DFT results

Within the RPA on formation and cohesion (on r2SCAN's orbitals), FeSiV₂ (space group #40) is found to have a formation energy E_f at the RPA level of -0.37 eV per atom.

Within the RPA on formation and cohesion (on r2SCAN's orbitals), SiVZr (space group #129) (remark: from hcp Zr) is found to have a formation energy E_f at the RPA level of -0.77 eV per atom.

Within the RPA on formation and cohesion (on r2SCAN's orbitals), InF3 (space group R-3c) (remark: from fcc In) is found to have a formation energy E_f at the RPA level of -2.69 eV per atom. Experiment gives it a formation enthalpy of -3.0831 eV/atom (298 K).

AlFe₈Hf₂Nb (space group #156) was studied in the RPA on formation and cohesion (on r2SCAN's orbitals), where its formation energy E_f at the RPA level equals -0.219 eV per atom and its cohesive energy E_coh from ACFDT-RPA equals 4.94 eV per atom.

CaCu₂P₂ (space group #139) was studied in the RPA on formation and cohesion (on r2SCAN's orbitals), where its formation energy E_f at the RPA level equals -0.59 eV per atom and its cohesive energy E_coh from ACFDT-RPA equals 3.54 eV per atom.

Bi₂CuKS₄ (space group #36) was studied in the RPA on formation and cohesion (on r2SCAN's orbitals), where its formation energy E_f at the RPA level equals -0.64 eV per atom.

AgLaO₂ (space group #166) was studied in the RPA on formation and cohesion (on r2SCAN's orbitals), where its formation energy E_f at the RPA level equals -2.29 eV per atom.

AsP₂Sr₃ (space group #189) was studied in the RPA on formation and cohesion (on r2SCAN's orbitals) (remark: from grey As), where its formation energy E_f at the RPA level equals -1.21 eV per atom.

Within the RPA on formation and cohesion (on r2SCAN's orbitals), Be₃Se₄Zn (space group #215) is found to have a formation energy E_f at the RPA level of -0.97 eV per atom and a cohesive energy E_coh from ACFDT-RPA of 3.50 eV per atom.

Be₃Mn (space group #123) was studied in the RPA on formation and cohesion (on r2SCAN's orbitals) (remark: from α-Mn), where its formation energy E_f at the RPA level equals -0.143 eV per atom.

Within the RPA on formation and cohesion (on r2SCAN's orbitals), Al₂C₂Nb₃Ti (space group #156) (remark: from hcp Ti) is found to have a formation energy E_f at the RPA level of -0.65 eV per atom.

Within the RPA on formation and cohesion (on r2SCAN's orbitals), FLi is found to have a formation energy E_f at the RPA level of -3.161 eV per atom and a cohesive energy E_coh from ACFDT-RPA of 4.24 eV per atom. When it is measured, the formation enthalpy is -147.45 kcal/mol (single crystal, 298.15 K) and the cohesive energy is 203.6 kcal/mol (single crystal, atomization enthalpy at 298.15 K).